DFT-PBEsol run on Mg-doped polar orthorhombic (Pca2_1) Hf0.5Zr0.5O2 with Mg on 3.12% of cation sites, compensating vacancies on 1.56% and uncompensated vacancies on 3.12% of the O sites, σ = 0, Zr16Hf15MgO61 SQS (one configuration), monodomain, direction 1 = longest axis, direction 3 = +P defined from the fluorite structure (remark: not checked against measurements) finished: stiffness tensor element c11 = 344 GPa, stiffness tensor element c22 = 366 GPa, stiffness tensor element c33 = 359 GPa, stiffness tensor element c23 = 123 GPa, stiffness tensor element c13 = 111 GPa, stiffness tensor element c12 = 138 GPa